Calculated properties

Formula & Symmetry & Theory & Bulk modulus [GPa] \\
\hline
Lu$_{3}$CuO$_{6}$ & P-1 & MACE-MPA-0 (machine-learned potential) & 156 \\